Crystal; Symmetry; System; Theory; Remark; Result
bare NiAl(110); -; Ta atom (bonded to 5 F, and to Ni of the surface) of intact adsorbed TaF5, coverage 1.08 per nm²; PBEsol ΔSCF on r2SCAN+rVV10 geometries; "its lab check passed, but had no case like this; its calibration, in a metal, may not carry over; less sure for a transition metal in a compound"; Ta 4f7/2 BE (vs. EF, one-point calibration to experiment) 25.45 eV
an isolated pair of neutral Cu and Xe atoms; -; lowest electronic state found, classical scattering by the repulsive part of the potential, by centre-of-mass energy; scalar-relativistic ωB97M-V; not checked against measurements; "transport cross-section σtr at E = 100 eV 4.43 Å²; transport cross-section σtr at E = 300 eV 2.84 Å²; transport cross-section σtr at E = 1000 eV 1.59 Å²; transport cross-section σtr at E = 3000 eV 0.839 Å²"
W–O bond cleavage in WO₂(OH)-OWO₂OH (a cluster model of WO₃) by H₂SO₄ in aqueous solution; -; microsolvated by 3 additional H2O, c(preassociated etchant) = 1 mol/L, entering ligand first adds to the metal center; PBE0-D3(BJ)/SMD//B3LYP-D4; "this method missed its lab check; the change with temperature is unreliable; a lower path may exist; the metal has fewer neighbors than in many solids, so may react far more easily than its film; the metal may hold too few waters; ωB97M-V's barriers on metals are below measured ones; forms with a further bridge, which can be much lower, were left out"; "log10 of the per-bond transition state theory rate in s⁻¹ at 80 °C with 1 M preformed etchant complex 7.0; log10 of the per-bond transition state theory rate in s⁻¹ at 160 °C with 1 M preformed etchant complex 7.4"
free pair of neutral helium and nitrogen atoms; -; lowest-energy state found, zero impact parameter, as a function of c.m. collision energy; scalar-relativistic PBE0; not checked against measurements; "r_min(E = 1 eV) 1.631 Å; r_min(E = 3 eV) 1.327 Å; r_min(E = 10 eV) 0.736 Å; r_min(E = 30 eV) 0.547 Å; r_min(E = 100 eV) 0.3746 Å; r_min(E = 300 eV) 0.2348 Å"
C; Fd3̄m, #227; stretched along [100], otherwise unconstrained; RPBE; -; "true stress σ at a tensile strain of 1% 9.99 GPa; true stress σ at a tensile strain of 2.5% 24.6 GPa; true stress σ at a tensile strain of 5% 48.1 GPa; true stress σ at a tensile strain of 7.5% 70.1 GPa; true stress σ at a tensile strain of 10% 90.6 GPa; true stress σ at a tensile strain of 12.5% 109.5 GPa"
lanthanum-doped Hf₀.₅Zr₀.₅O₂ in the polar Pca2_1 phase, La on 6.25% of cation sites with compensating V_O on 1.56% of O sites; -; (001) film, +3% epitaxial strain, one Hf₁₅Zr₁₅La₂O₆₃ SQS supercell; DFT (LDA); not checked against measurements; "lattice constant a 5.382 Å; lattice parameter b 5.173 Å; cell parameter c 4.963 Å"
SiH₃N(CH₃)₂ on the Si-terminated PtSi(011) surface (axes b < a < c); -; -; RPBE//rev-vdW-DF2; the same calculation in rev-vdW-DF2 missed its lab check; "adsorption energy E_ads (negative = bound) -0.31 eV; formation energy with CH₄(g), NH₃(g), SiH₄(g) and H₂(g) as reference species 1.82 eV"
clean m-HfO₂(1̄11); -; "etch step *HfBr + HBr(g) → *HfBr-Br + H (on 1 O) (HBr splitting its H-Br bond; once the site has reacted with 1 HBr), 1.31 nm² surface cell"; rev-vdW-DF2//r2SCAN+rVV10; not checked against measurements; E_ads before reaction (negative = bound) -0.68 eV
half-monolayer (2×1) phase of O in triply coordinated sites on Mo(110); -; "O atom (in C5MoO5; bonded to C; 3.6 Å above the adsorbate-free surface's top heavy atom; one of 2 alike) of reacted Mo(CO)6 (split into C5MoO5 (on Mo and O) and CO (on Mo)), 0.89 nm⁻² coverage"; r2SCAN+rVV10; other products may be lower; d_O-C 1.14 Å
reduced-density amorphous InGaZnO₄ (ρ = 5.24 g cm⁻³); -; "O atom (bonded to 3 In; 3.37 Å from the defect) at interstitial H (charge -1; as a hydroxyl; nearest metals In at 2.5 Å, In at 2.7 Å, Zn at 2.8 Å, In at 2.8 Å and In at 3.1 Å)"; DFT (r2SCAN); "not checked against measurements; a learned potential made the glass; metals trap two of the electrons, and in HSE06 such forms are almost never as stable as charge +1; includes a lasting rearrangement of the glass; without the cell's charged background, about 0.2 eV higher per unit of positive charge; with the core hole its sign may differ"; "ΔEB(O 1s, initial state) with respect to the pristine-film O average -0.59 eV; initial-state ΔBE(O 1s) vs. the same atom without the defect 0.15 eV"
amorphous In2O3; -; O atom (bonded to 4 In at 2.10 to 2.30 Å), defect-free, quenched sample 1; DFT (r2SCAN); "such values missed their lab check; a learned potential made the glass"; "electric quadrupole coupling constant C_Q of the O-17 nucleus 3.24 MHz; η (EFG) 0.23"
amorphous Ta2O5 with 4.7 OH per nm²; -; "H2 adsorbed on a full inhibitor layer of acetylacetone (enol) (bound by Hacac + OH* → C5H7O2* + H2O; 3.1 per nm²), 1.27 nm² cell"; transition-state theory on HSE06-D3(BJ)//r2SCAN+rVV10; "r2SCAN+rVV10 missed its lab check on layers' densities and losses; one patch of a glass that a learned potential made; the slab has a lower form"; "molecular desorption activation energy from the local Arrhenius slope at 250 °C 0.03 eV; common logarithm of k_des in s⁻¹ for the molecularly adsorbed species leaving intact at 150 °C 12.2; common logarithm of k_des in s⁻¹ for the molecularly adsorbed species leaving intact at 250 °C 12.3; common logarithm of k_des in s⁻¹ for the molecularly adsorbed species leaving intact at 350 °C 12.3; common logarithm of k_des in s⁻¹ for the molecularly adsorbed species leaving intact at 450 °C 12.3"
reaction SiH2SiH2* → 2 SiH2* on Si/Ti-terminated C54-TiSi2(131) (axes a < b < c); -; -; harmonic transition-state theory on optB88-vdW//rev-vdW-DF2; "the same calculation in rev-vdW-DF2 missed its lab check on barriers; the saddle has no imaginary mode on a rigid slab; the barrier may be too low, as DFT didn't follow the whole path"; "log10 k_fwd (s⁻¹) at 200 °C 10.2; log10 k_fwd (s⁻¹) at 300 °C 10.6; log10 k_fwd (s⁻¹) at 400 °C 10.9; log10 of the backward rate constant in site⁻¹ s⁻¹ at 300 °C and unit coverages 3.0"
free pair of neutral hydrogen and oxygen atoms; -; lowest state found, E(AB) − E(A) − E(B); scalar-relativistic CCSD(T); not checked against measurements; "two-body interaction energy at 0.6 Å separation 4.768 eV; two-body interaction energy at 0.7 Å separation -0.882 eV; two-body interaction energy at 0.8 Å separation -3.427 eV"
Ru(0001) with no preadsorbed species; -; "band of the in-plane vibration of H bonded to three Ru (the lower in wavenumber of 2 such; one mode per cell) at the reacting site after the step aniline → NHPh* + H* (aniline dissociates at a bond to H), cell area 1.0 nm²"; r2SCAN+rVV10; "not checked against measurements; the product may have lower forms"; IR intensity per cell with the field normal to the surface 1.2 km/mol
P at the coincidence interface between Ru(0001) and β-Si₃N₄(0001); -; on the most loosely packed Ru site, 1.58 nm²/solute, 25:3 matched surface cells, rotated 30°, Si₃N₄ strained by 2.6%/2.6%; DFT (r2SCAN); "not checked against measurements; an idealized interface, with no sites tried inside the Si3N4"; E_seg vs. substitutional solute in bulk Ru (E_seg < 0: segregation favored) -1.41 eV